Calculated properties

r²SCAN run on InGaZnO4 (amorphous, low density, 5.53 g/cm³), O atom (bonded to 2 In, 1 Ga and 1 Zn; 3.01 Å from the defect) at interstitial H (charge +1; as a hydroxyl; nearest metals Zn at 2.4 Å, Ga at 2.6 Å, Ga at 2.6 Å, In at 3.1 Å and Zn at 3.2 Å) (remark: such values missed their lab check; a learned potential made the glass) finished: ¹⁷O QCC (C_Q) = 3.07 MHz, asymmetry parameter of the nuclear quadrupole interaction = 0.77